The (110) surface of zinc-blende AlAs [F-43m] (22.3 Å film) was studied in HSE06 hybrid DFT, where its computed bandgap energy equals 1.69 eV. In the lab, bulk AlAs (cubic, F-43m) shows a band gap of 2.16 eV (indirect). A15 Nb3Sn [Pm-3n] was studied in LAK (remark: doubtful: the average over energy may be far from the value at the Fermi level itself, and can even change the other way), where its D(E) averaged from about 0.4 eV below to about 0.4 eV above EF equals 1.071 states/eV per atom. Within DFT (PBE), the (110) facet of CoNiAl2 intermetallic [#123] (d_slab = 6.1 Å) is found to have a magnetic moment per atom of 0.05 μ_B/atom. an alpha-zirconium monosilicide(010) slab [#62] (d_slab = 3.8 Å) was studied in rVV10, where its work function equals 3.99 eV. Within DFT (PBEsol), an ordered Sc0.5Ga0.5N(010) slab [#26] (d_slab = 11.8 Å) is found to have a CBM depth below vacuum of 2.16 eV. The (110) facet of Ta2W2Mo3 intermetallic [#12] (d_slab = 13.1 Å) was studied in r2SCAN meta-GGA, where its D(E) averaged from about 0.2 eV below to about 0.2 eV above EF equals 0.641 states/eV per atom. Within DFT (PBEsol), chromium substituting for tungsten (next to 12 Al) in W2CuAl5 intermetallic [#65] (+1.6% equibiaxial strain parallel to (110), Cr doping level 25%) is found to have a D(E) averaged from about 0.4 eV below to about 0.4 eV above EF of 0.277 states/eV per atom, a total magnetization of the cell of 0.000 μB and a largest on-site spin moment of 0.000 μB. A neutral missing phosphorus atom in strontium indium phosphide SrIn2P2 [#194] (relative to the pure elements, supercell of 30 atoms) was studied in DFT-LDA (remark: doubtful: it includes the strain energy of another functional's geometry), where its formation energy E_f equals 2.51 eV.